Computed values

hexagonal CoLa5Pb3 in P6_3/mcm | r2SCAN | states at Fermi level with spin-orbit coupling 0.55 per eV per atom
tetragonal Ag2AsBaBi in P4/nmm | r2SCAN+rVV10 | states at Fermi level with spin-orbit coupling 0.27 per eV per atom
cubic O6Ra2ReY in Fm-3m | r2SCAN | states at Fermi level with spin-orbit coupling 0.34 per eV per atom
cubic Bi12Ir4Sr in Im-3 | r2SCAN+rVV10 | states at Fermi level with spin-orbit coupling 0.29 per eV per atom
orthorhombic Pd4Pt3V in Pmmn | r2SCAN | states at Fermi level with spin-orbit coupling 1.01 per eV per atom
orthorhombic Co2SbY6 in Immm | r2SCAN | states at Fermi level with spin-orbit coupling 0.55 per eV per atom
LaIr2In7 in I4/mmm | r2SCAN | states at Fermi level with spin-orbit coupling 0.52 per eV per atom
orthorhombic CuIrSc3 in Cmcm | r2SCAN | states at Fermi level with spin-orbit coupling 0.65 per eV per atom | cohesive energy with spin-orbit coupling 5.04 eV/atom
tetragonal Ba2Pt4Sb3Sr in P-4m2 | r2SCAN+rVV10 | states at Fermi level with spin-orbit coupling 0.42 per eV per atom
monoclinic Ba2InPt6Si in C2/m | r2SCAN | states at Fermi level with spin-orbit coupling 0.38 per eV per atom
rock-salt NdSb | r2SCAN+rVV10 | states at Fermi level with spin-orbit coupling 0.12 per eV per atom
orthorhombic IrLa2Mg4Ni in Amm2 | r2SCAN | states at Fermi level with spin-orbit coupling 0.62 per eV per atom | cohesive energy with spin-orbit coupling 3.53 eV/atom
monoclinic AsBi2Sc4Te in P2/m | r2SCAN+rVV10 | states at Fermi level with spin-orbit coupling 0.36 per eV per atom
tetragonal PtTi2V in P4/mmm | r2SCAN | states at Fermi level with spin-orbit coupling 0.69 per eV per atom | cohesive energy with spin-orbit coupling 5.35 eV/atom
tetragonal Ga5IrNi4 in P4/mmm | r2SCAN | states at Fermi level with spin-orbit coupling 0.38 per eV per atom
NdAuAl in Pnma | r2SCAN | states at Fermi level with spin-orbit coupling 0.69 per eV per atom
Y3Au5 in P-62m | r2SCAN | states at Fermi level with spin-orbit coupling 0.42 per eV per atom
YGeBi in Cmcm | r2SCAN+rVV10 | states at Fermi level with spin-orbit coupling 0.32 per eV per atom
MnRh2Te2Se2 in C2/m | r2SCAN | states at Fermi level with spin-orbit coupling 0.08 per eV per atom
rhombohedral BiRb3Se8U3 in R-3m | r2SCAN+rVV10 | states at Fermi level with spin-orbit coupling 0.26 per eV per atom
triclinic Hf2Te3 in P-1 | r2SCAN+rVV10 | states at Fermi level with spin-orbit coupling 0.47 per eV per atom
tetragonal AsBi5La8 in I-4 | r2SCAN+rVV10 | states at Fermi level with spin-orbit coupling 0.90 per eV per atom
hexagonal Ge2Hf3Ru3Si in P-62m | r2SCAN | states at Fermi level with spin-orbit coupling 0.38 per eV per atom
orthorhombic Hg2ITe in Ima2 | r2SCAN+rVV10 | states at Fermi level with spin-orbit coupling 0.09 per eV per atom